Computed values

hybrid DFT (HSE06) predicts that the (10-10) Ba3MgSb2O9 surface in P6_3/mmc, hexagonal (half a layer of Ba2Mg2 termination above O, from the bulk band edges) has an electron affinity of 0.55 eV.
r2SCAN with HSE06 band edges predicts that F at the O position in scheelite-type calcium molybdate (under the most favorable growth conditions for the defect) (remark: further charges may be stable) has a ΔH_f (E_F = E_VBM + E_g/2) of 0.19 eV.
r2SCAN+rVV10 gives the (11-20) hexagonal mercuric oxide surface (O termination above 2 Hg, from the bulk band edges) an electron affinity of 5.31 eV.
r2SCAN+rVV10 predicts that PdSe2Cl2 in C2/m, monoclinic has a heat of formation of -0.49 eV atom⁻¹.